{"formula": "RhAl", "sg": "#221", "case": "randomly distributed substitutional W on Rh sites, concentration 12% on the rhodium sublattice, 6.1 per 100 sites overall", "xc": "PBEsol", "typical nearest-neighbour W–W separation [angstrom]": 3.15, "typical shortest W–Rh distance for each W atom [angstrom]": 3.00, "typical shortest W–Al distance for each W atom [angstrom]": 2.59, "typical nearest-neighbour Rh–Rh separation [angstrom]": 2.96, "typical shortest Rh–Al distance for each Rh atom [angstrom]": 2.55, "typical nearest-neighbour Al–Al separation [angstrom]": 2.96}
{"formula": "Ta", "sg": "Im-3m", "case": "randomly placed W atoms on Ta sites, 25.0 per 100 lattice sites", "xc": "PBEsol", "typical nearest-neighbour W–W separation [angstrom]": 2.75, "typical shortest W–Ta distance for each W atom [angstrom]": 2.76, "typical nearest-neighbour Ta–Ta separation [angstrom]": 2.79}